Computed values

r2SCAN+rVV10 gives a surface Ir atom (bonded to 9 Ir, and to N of the adsorbate; 0.1 Å above the adsorbate-free surface's top heavy atom; one of 3 alike) beside intact adsorbed NH on pristine Ir(111) (surface coverage 0.98 nm⁻²) a shortest bond length Ir-Ir of 2.67 Å, a longest bond length Ir-Ir of 2.79 Å and a bond length Ir-N (to the adsorbate) of 2.00 Å. ωB97X-D3(BJ) predicts that the transition state of the gas-phase ligand exchange SiCl(CH3)3 + AlH3 → SiH(CH3)3 + AlH2Cl (singlet path) has a Si-Cl distance (breaking bond) of 2.48 Å, a Si-Cl Mayer bond order (breaking bond) of 0.49, a Al-H distance (breaking bond) of 1.65 Å, a Al-H Mayer bond order (breaking bond) of 0.50, a Si-H distance (forming bond) of 1.76 Å and a Si-H Mayer bond order (forming bond) of 0.41. r2SCAN+rVV10 on rescaled rev-vdW-DF2 geometries gives Zn substituting for one Si atom at a depth of 4.2 Å in Si-terminated TaSi₂(101̄2) (remark: the same calculation in rev-vdW-DF2 missed its lab check on pure metals) a substitution energy (Zn taken from solid Zn, Si returned to solid Si) of 1.03 eV. r2SCAN gives a Ga atom (bonded to 4 O; 3.44 Å from the defect) at interstitial H (charge -1; as a hydroxyl; nearest metals Zn at 2.4 Å, Zn at 2.4 Å, Ga at 3.1 Å, In at 3.4 Å and Ga at 3.4 Å) in a-InGaZnO (In:Ga:Zn = 1:1:4) (remark: such values missed their lab check; a learned potential made the glass; metals trap two of the electrons, and in HSE06 such forms are almost never as stable as charge +1) a quadrupole coupling C_Q of ⁷¹Ga of 25.6 MHz and a field-gradient asymmetry η of 0.20. r2SCAN ΔSCF predicts that hexagonal La2O3 (P-3m1) (atom: O with 6 La at 2.73 Å) (remark: such values missed their lab check) has a core-level O 1s binding-energy shift (relative to the mean over O's sites in the perfect crystal) of -0.27 eV. r2SCAN+rVV10 gives CF3C2H4SH adsorbed on methylated amorphous SiO2 (a model of SiOCH), with 2.8 Si-CH3 and 1.4 OH per nm² (1.45 nm² cell) (remark: one patch of a glass that a learned potential made; the slab may have a lower form) a shortest distance from the molecule's S to the surface's H of 2.28 Å and a net Bader charge of the adsorbed molecule of 0.02 e. r2SCAN + Landauer transport predicts that the (325̄3) twin interface in hcp Zr (remark: this method missed its lab check; a lower structure may exist; may depend on the cell's size) has a specific resistance of 2.59 fΩ m², a mean electron reflection probability of 56.3 % and a Landauer conductance per area of 0.2172 ×10¹⁵ S/m². rev-vdW-DF2 predicts that decomposition of adsorbed CCCHCHCC to adsorbed CHCHCC and adsorbed C2 on the Mo(321) surface has a C-C distance in the transition state (breaking bond) of 1.94 Å, a magnitude of the transition state's imaginary frequency (rigid slab) of 375 cm-1, a net Bader charge on the adsorbate in the transition state of -3.02 e and a zero-point correction to the forward barrier of -0.08 eV. HSE06+D3(BJ)//r2SCAN+rVV10 predicts that the MgO(100)-supported Pt_2 cluster (bare support) (non-reacted adsorption configuration) (remark: the same calculation in r2SCAN+rVV10 missed its lab check) has an energy of the heaped or upright form less the flat-lying form of 0.28 eV. RPBE//r2SCAN+rVV10 predicts that the reaction H* + H* → H2(g) (recombinative desorption) at neighbouring atoms of two dimers in one row (Si-H and Si-H) on otherwise adsorbate-free Si(001) 2×1 surface with one C atom in the subsurface directly under the adsorption site (A = 2.36 nm² per surface cell) (remark: not checked against measurements; a bare dimer is flat rather than buckled in some state; a state with two lone dangling bonds may have a lower, spin-polarized form) has a reaction energy (to the separated products) of 1.96 eV, a reaction energy (to the adsorbed products, before desorption) of 1.99 eV and a desorption energy of the gaseous product of -0.03 eV. HSE06+rVV10 on r2SCAN+rVV10 geometries gives individual Nb atom on a free-standing 1H-MoS₂ membrane with a single-atom Mo vacancy (adsorption site, 80-atom periodic sheet) a highest filled level relative to the vacuum (on the atom's side) of -6.38 eV and a lowest empty level relative to the vacuum (on the atom's side) of -6.00 eV. r2SCAN+rVV10//rev-vdW-DF2 gives the surface reaction Al(CH₃)₃Br(ads) + ScBr₂(ads) → Al(CH₃)₂Br(ads) + Sc(CH₃)Br₂(ads) on Al/Sc-terminated Al₃Sc(111) (remark: the same calculation in rev-vdW-DF2 missed its lab check; an adsorbate has partly split; the saddle is only one stage's, and another may be higher; DFT didn't follow the whole path) an activation barrier from the separately adsorbed reactants of 0.22 eV.